Simulation summary

At the LAK on r2SCAN geometries level, zinc-blende SiC (3C, F-43m) with 3.12% Be substitution on the C sublattice (1.5×10²¹ dopants/cm³) (ordered doping, neutral -42m-symmetry centers, lattice parameters constrained to undoped r2SCAN values, excluding spin-orbit coupling) (remark: not checked against measurements; another form is close in energy, and other methods may prefer it; the valence band edge is ill-defined) shows a theoretical mean energy of the minority-spin Be p level in the gap above the valence band edge of 1.68 eV, a theoretical bottom of the minority-spin beryllium p level in the gap above the valence band edge of 1.46 eV, a theoretical E_top of the minority-spin Be p gap level − E_VBM of 1.90 eV, a filling of the minority-spin beryllium p level in the gap of 0.0 % and a Be weight of the minority-spin Be p gap level of 26 %.